Computed values

ScCu3In2O6 (C2/m), -0.8% biaxial strain in the (001) plane
functional: WC
remark: doubtful
hole mass (harmonic mean over directions): 3.070 m_e

CaSrHf2O6 (P4/mmm)
functional: r²SCAN
remark: doubtful
hole mass (harmonic mean over directions): 1.256 m_e